First-principles data

[DFT (r2SCAN)] β-KSiH₃ (remark: the crystal is unstable): decomposition energy per H₂ released = 0.34 eV per molecule
[DFT (r2SCAN)] SrSiH₆ (space group C2/c): decomposition energy per H₂ released = 0.13 eV per molecule, relative mass loss Δm/m0 for the first H₂ release step = 3.31 %
[DFT (r2SCAN)] LiAlH4 (space group Pnc2) (remark: the crystal is unstable): decomposition energy per H₂ released = 0.19 eV per molecule
[DFT (r2SCAN)] K₄CaAl₂H₁₂ (space group R3̄m) (remark: the crystal is unstable): decomposition energy per H₂ released = 0.68 eV per molecule
[DFT (r2SCAN)] MgBe2H6 (space group P21/c) (remark: the crystal is unstable): decomposition energy per H₂ released = 0.07 eV per molecule
[DFT (r2SCAN)] RbKLiAlH₆ (space group R3̄m): decomposition energy per H₂ released = 1.03 eV per molecule, relative mass loss Δm/m0 for the first H₂ release step = 2.86 %
[DFT (r2SCAN)] LaYH4 (space group P4/nmm) (remark: the crystal is unstable): decomposition energy per H₂ released = 2.12 eV per molecule
[DFT (r2SCAN)] ScIrH₆ (space group R3̄m) (remark: the crystal is unstable): decomposition energy per H₂ released = -0.54 eV per molecule
[DFT (r2SCAN)] MgAlH₅ (space group P2₁/c) (remark: the crystal is unstable): decomposition energy per H₂ released = 0.10 eV per molecule
[DFT (r2SCAN)] Na₂NiH₆ (space group Fm3̄m): decomposition energy per H₂ released = 0.41 eV per molecule, relative mass loss Δm/m0 for the first H₂ release step = 0.91 %